Calculated properties

formula; symmetry; system; functional; remark; electron effective mass m* [m₀]
Y2Sc3InN6; Cm, no. 8; -; LDA; -; 0.33
MgCoTi2O6; R3; -; PBE; doubtful; 5.90
HfTiV2O8; Pm, no. 6; -; revTPSS; doubtful; 1.69
Y3In2N5; Immm; -; LDA; -; 0.70
Au6AsPS6; R3, no. 146; -; PBEsol; doubtful; 0.31
Bi3SbSeTe5; Cm, no. 8; -; GLLB-SC; -; 0.14
ordered MoS0.75Te1.25; Pm, no. 6; -; LDA; -; 0.54
ordered GaAs0.8Sb0.2; Imm2, no. 44; -; GLLB-SC; -; 0.03
Mg4Zn4TeSe7; Pm; -; PBEsol; -; 0.12
SrCaC2H4O6Cl2; Cm, no. 8; -; PBEsol; doubtful; 3.66
ordered W0.5Mo0.5Se2; C2/m, no. 12; nanosheet, 1 monolayer; r2SCAN+rVV10; -; 0.43
Li3InCo2O6; C2/m, no. 12; -; LDA; -; 1.73
HfSn3Se2S6; C2/m; -; r2SCAN+D3(BJ); -; 0.52
Sc2AlN3; C2/m, no. 12; -; PBEsol; -; 0.20
Bi4Sb4S6Te5Se; Pm; -; PBE+D3(BJ); -; 0.19
ordered Na2Se0.5S2.5; Cm, no. 8; -; r2SCAN+rVV10; doubtful; 0.54
Ti2GeO6; C2, no. 5; -; PBEsol; doubtful; 1.84
MgCdSnGeO6; R3, no. 146; -; RPBE; -; 0.23
YCl3; C2/m, no. 12; -; r2SCAN+D3(BJ); doubtful; 1.22
Sn4Ge4SSe5Te2; Pm, no. 6; -; optB88-vdW; -; 0.29
ordered Bi2S1.5Te1.5; Cm, no. 8; -; RPBE+D3; -; 0.27
ordered Sr0.5Ca0.5H2; Pmc21, no. 26; -; BLYP+D3(BJ); -; 0.69
Sc5InN6; C2/m, no. 12; -; optB88-vdW; -; 0.31
Lu3AlO6; Cm; -; PBEsol; -; 0.40
InGaSeTe; Cm, no. 8; nanosheet, 3 monolayers; PBE+D3(BJ); -; 0.15
SnZnSe2; R3m, no. 160; -; PBEsol+D3; doubtful: the gap is so narrow that the bands may be inverted; 0.29
cubic NaZnF3; -; -; PBEsol; -; 0.45
Cs2SiCl2F4; I4/mmm, no. 139; -; PBEsol; -; 0.50
ordered Ge1.5Sn1.5N4; R-3m, no. 166; -; PBE+D3(BJ); -; 0.10
Ca3ZnF8; Pm-3m, no. 221; -; PBE+D3(BJ); -; 0.58
Ba2Sr3Ta2Nb2O15; P3m1, no. 156; -; PBE; -; 0.78
SnGeSb4Te8; C2/m, no. 12; -; GLLB-SC; -; 0.12